Computed values

When Pm-3m NiAl(110) on Fm-3m TiC(100) is calculated with r²SCAN+rVV10, the work of interfacial separation is 2.36 J m⁻², the smallest cross-interface atomic separation is 1.95 Å and the contact potential is 0.230 eV.